Calculated properties

[HSE06] Cu₃O₄Ti (010) (Cm, monoclinic), thickness t = 7.3 Å: E_vac − EF = 5.93 eV
[WC] La6YAl (P4/mmm): DOS within ~0.4 eV of EF = 1.377 states/eV per atom
[HSE06] Ge₃Y₅ (P6₃/mcm, hexagonal), As_{Ge}, 1/12 substitution: DOS within ~0.4 eV of EF = 0.436 states/eV per atom
[LDA] AsGa₂N (Pm, monoclinic), C_{N} (site 3 of 3), 1/6 substitution: DOS within ~0.4 eV of EF = 0.103 states/eV per atom
[HSE06] SZn₂Zr₄ (100) (C2/m, monoclinic), thickness t = 13.3 Å: calculated band-gap energy = 0.00 eV
[r2SCAN+SOC] Ca₄SnZn₃ (R-3m, rhombohedral): DOS within ~0.4 eV of EF = 0.565 states/eV per atom
[LDA] CeH2P2O6 (P-3m1), sheet, 2 layers: ionization energy = 6.91 eV
[r2SCAN+rVV10] Al₂MnV (110) (F-43m, cubic), thickness t = 16.6 Å (remark: doubtful): surface energy γ = 1.20 J/m^2